Task: estimate the PBE+D3(BJ) result for TaPtS4 (space group P2/m) (at 1 GPa).
Answer: volume 18.6 A^3/atom

Task: estimate the PBEsol result for trigonal Ga2BAl3N6 (space group P31m).
Answer: electron effective mass m* 0.29 m₀

Task: estimate the PBEsol result for monoclinic ordered In0.2Ga0.8As0.5Sb0.5 (space group Cm) (biaxial ε∥ = -1%, (001) plane).
Answer: volume 26.4 A^3/atom

Task: estimate the Stillinger-Weber (force field) result for trigonal Hg6SSe2Te3 (space group P3m1).
Answer: lowest zone-centre optic mode frequency (negative when imaginary) 19.68 cm⁻¹